formula  space group  theory  remark  O K-edge XANES first-peak cross section (BSE) [Mb]
BaCaTi2O6  I4mm  the Bethe-Salpeter equation for an X-ray absorption spectrum (on r²SCAN's bands)  at one of O's 2 sites  1.71